Computed values

Compound	Symmetry	System	Theory	Result
tantalum metal (Ta)	Im3̄m	Cu randomly substituted for Ta, 12.0 defects per 100 lattice sites	DFT (PBEsol)	typical spacing from one copper atom to the closest other copper atom 3.09 Å; typical shortest Cu–Ta distance for each Cu atom 2.73 Å; typical spacing from one tantalum atom to the closest other tantalum atom 2.77 Å
titanium mononitride (TiN)	Fm3̄m	Cu randomly substituted for Ti, 2.9 defects per 100 lattice sites, i.e. 6% of the Ti sublattice	DFT (PBEsol)	typical spacing from one copper atom to the closest other copper atom 4.34 Å; typical shortest Cu–Ti distance for each Cu atom 2.84 Å; typical shortest Cu–N distance for each Cu atom 2.08 Å; typical spacing from one titanium atom to the closest other titanium atom 2.94 Å; typical shortest Ti–N distance for each Ti atom 2.08 Å; typical spacing from one nitrogen atom to the closest other nitrogen atom 2.93 Å